We ran r2SCAN+rVV10 on Ta(110) (Im-3m) on top of Zr3Al3C5(0001) (P63/mmc) and found that its work of separation is 3.29 J/m², its shortest distance across is 2.69 Å and its contact potential is 2.05 eV.
When Cu(001) on SiC(10−10) (4H structure) is calculated with r2SCAN+rVV10 (remark: this method failed its lab check), the work of separation is 2.94 J/m², the work of adhesion (at most twice the metal's surface energy) is 2.94 J/m² and the contact angle is 63 degrees. When Cu on SiC is measured, the work of adhesion is 0.344 J/m² (ceramic, 1408 K, liquid metal, SiC hot-pressed with small B4C addition).
When a vertical PtTeSe/WSSe heterostructure of monolayers is calculated with r2SCAN+rVV10 with HSE06 band edges (remark: this method failed a lab check: barrier for holes), the hole barrier from the lower sheet into the upper is 0.348 eV.
We ran hybrid DFT (HSE06) on AlAs(100) (F-43m)/CuBr(100) (F-43m), coincidence cell 2 (remark: not checked against measurements) and found that its valence offset (film less substrate) is -0.40 eV and its conduction offset (film less substrate) is -0.60 eV.
We ran r2SCAN+rVV10 on TiSi(210) (Pnma) on top of Sb2TeSe2(0001) (R3m) and found that its shortest distance across is 2.81 Å.
We ran r2SCAN+rVV10 on PdTe2/single-layer InSe and found that its unrelaxed work of separation is 0.287 J/m², its spacing is 3.181 Å, its work function of the contact is 4.792 eV and its change of vacuum level on adding the sheet is -0.042 eV.
When crystalline AuCu on amorphous ZrO2 is calculated with DFT (r2SCAN) (remark: a learned potential made the glass), the work function of the parted electrode is 4.887 eV and the unrelaxed work of separation is 0.911 J/m².
When the CaCO3(10−14) (calcite type)/Pb(111) interface is calculated with r2SCAN+rVV10 (remark: this method failed a lab check: a work of adhesion's change between two substrates), the work of separation is 0.33 J/m², the work of adhesion (at most twice the metal's surface energy) is 0.33 J/m² and the contact angle is 107 degrees.
We ran r2SCAN+rVV10 with HSE06 band edges on Ta(110) on YF3(001) (β-YF3 structure) and found that its electron barrier is 3.47 eV.
When HfOs on AlGaN2(000-1) is calculated with DFT (r2SCAN), the interface energy is 1.52 J/m².
When the interface of Y0.5Bi0.5Ga0.5Lu0.5O3 with AgTaO3 grown on AgTaO3(001) is calculated with a dielectric-dependent hybrid + spin-orbit coupling, the hole barrier from the first layer into the second is 0.375 eV, the computed first layer's gap is 4.172 eV and the computed second layer's gap is 3.324 eV.
We ran DFT (r2SCAN) on the 6H-SiC(000-1)/AuCu3 interface and found that its interface energy is 1.62 J/m².
We ran r2SCAN+rVV10 with HSE06 band edges on BaHCl(001) (P4/nmm)/MoSe2(0001) (P63/mmc) and found that its valence offset (film less substrate) is -0.99 eV and its conduction offset (film less substrate) is 2.04 eV.
When Sb2Te(0001) (P-3m1)/Si(111) (Fd-3m) is calculated with r2SCAN+rVV10 with HSE06 band edges (remark: this method failed a lab check: a barrier's change between two metals on one substrate), the electron barrier is 0.63 eV and the hole barrier is 0.48 eV.
When Ir(111) on Al2SiO5(101) (andalusite structure) is calculated with r2SCAN+rVV10 (remark: this method failed a lab check: a work of adhesion's change between two substrates), the work of separation is 0.87 J/m², the work of adhesion (at most twice the metal's surface energy) is 0.87 J/m² and the contact angle is 134 degrees.
When the InNb/amorphous SiO2 interface is calculated with DFT (r2SCAN) (remark: a learned potential made the glass), the effective work function is 4.070 eV, the work function of the parted electrode is 4.257 eV and the unrelaxed work of separation is 0.043 J/m².
When Ti2AlN(0001) (P63/mmc)/InSe(0001) (R3m) is calculated with r2SCAN+rVV10 with HSE06 band edges (remark: this method failed a lab check: a barrier's change between two metals on one substrate), the electron barrier is 0.54 eV and the hole barrier is 0.58 eV.
We ran DFT (r2SCAN) on the BP(110)/LaIr2 interface and found that its interface energy is 0.80 J/m².
When the crystalline Ru3Pt/amorphous HfSiO4 interface is calculated with DFT (r2SCAN) (remark: a learned potential made the glass; this method failed its lab check), the effective work function is 5.300 eV.
We ran r2SCAN+rVV10 on P4/nmm ZrSiSe(001) on C2/c SrSiO3(11-1) and found that its shortest distance across is 2.20 Å and its interface dipole is 0.52 eV.
We ran r2SCAN with HSE06 band edges on the 6H-SiC(000-1)/SrGe interface (remark: this method failed its lab check) and found that its electron barrier is 1.66 eV and its hole barrier is 1.25 eV.
We ran r2SCAN+rVV10 on InBr(110) (Cmcm) on top of ZrO2(100) (P42/nmc) and found that its work of separation is 0.87 J/m², its shortest distance across is 2.27 Å and its interface dipole is 0.66 eV.
We ran r2SCAN+rVV10 with HSE06 band edges on V3Sb(100) (Pm-3n)/ScN(100) (Fm-3m) (remark: this method failed a lab check: a barrier's change between two metals on one substrate) and found that its electron barrier is 0.06 eV and its hole barrier is 0.87 eV.
We ran a dielectric-dependent hybrid + spin-orbit coupling on the interface of β-(AlxGa1−x)2O3 (x = 0.375) with β-(AlxGa1−x)2O3 (x = 0.125) grown on β-Ga2O3(−201) (remark: this method failed a lab check: barrier for holes) and found that its hole barrier from the first layer into the second is -0.083 eV.